First-principles data

Crystal  Symmetry  Functional  Density of states within about 0.4 eV of the Fermi level [states/eV per atom]
Hf3Rh3Ni2B  P-62m  vdW-DF2  0.546